Simulation summary

TiWNi2 in P4/mmm, (110) surface, 3.7 Å film / GGA-PBEsol / net magnetization: 0.0 μB/atom